NbMo₂CN₂ (P3m1), neutral H in an interstitial position, 24 atoms per supercell
functional: GGA-PBE
average DOS within approximately ±0.4 eV of the Fermi level: 0.334 states/eV per atom

Na₅Li (P3̄m1)
functional: LAK
average DOS within approximately ±0.4 eV of the Fermi level: 0.435 states/eV per atom